Task: estimate the r2SCAN meta-GGA result for TiFeGe₂ (titanium iron germanide) in P4/nmm.
Answer: mean net atomic charge of Ti from Bader analysis 1.34 e, mean net atomic charge of Fe from Bader analysis 0.13 e and mean net atomic charge of Ge from Bader analysis -0.73 e

Q: What does r2SCAN meta-GGA give for Zr₂Ni₂AlBi intermetallic in I-42d?
A: The mean net atomic charge of Zr from Bader analysis is 1.51 e, the mean net atomic charge of Ni from Bader analysis is -1.76 e, the mean net atomic charge of Al from Bader analysis is 1.13 e and the mean net atomic charge of Bi from Bader analysis is -0.62 e.

Task: estimate the r2SCAN+rVV10 result for CPO₂NF₂ in I-4.
Answer: mean net atomic charge of C from Bader analysis 2.21 e, mean net atomic charge of P from Bader analysis 3.87 e, mean net atomic charge of O from Bader analysis -1.33 e, mean net atomic charge of N from Bader analysis -1.78 e and mean net atomic charge of F from Bader analysis -0.82 e

Task: estimate the r2SCAN+rVV10 result for barium tartrate (C₄H₄BaO₆) in P2₁2₁2₁.
Answer: mean net atomic charge of Ba from Bader analysis 1.70 e, mean net atomic charge of H from Bader analysis 0.36 e, mean net atomic charge of C from Bader analysis 1.13 e and mean net atomic charge of O from Bader analysis -1.27 e

Task: estimate the r2SCAN meta-GGA result for RbCe₂(PO₄)₃ in R-3c.
Answer: mean net atomic charge of Rb from Bader analysis 0.91 e, mean net atomic charge of Ce from Bader analysis 2.57 e, mean net atomic charge of P from Bader analysis 3.89 e and mean net atomic charge of O from Bader analysis -1.48 e

Task: estimate the r2SCAN meta-GGA result for HfZn12 in I4/mmm.
Answer: mean net atomic charge of Hf from Bader analysis 1.45 e and mean net atomic charge of Zn from Bader analysis -0.12 e

Q: What does r2SCAN+rVV10 give for Na₂LiAgI₄ (sodium lithium silver iodide) in Pmn2₁?
A: The mean net atomic charge of Na from Bader analysis is 0.86 e, the mean net atomic charge of Li from Bader analysis is 0.89 e, the mean net atomic charge of Ag from Bader analysis is 0.35 e and the mean net atomic charge of I from Bader analysis is -0.74 e.

Task: estimate the r2SCAN meta-GGA result for CsTlTiO₃ (cesium thallium titanium oxide) in Cmcm.
Answer: mean net atomic charge of Cs from Bader analysis 0.83 e, mean net atomic charge of Tl from Bader analysis 0.69 e, mean net atomic charge of Ti from Bader analysis 2.23 e and mean net atomic charge of O from Bader analysis -1.25 e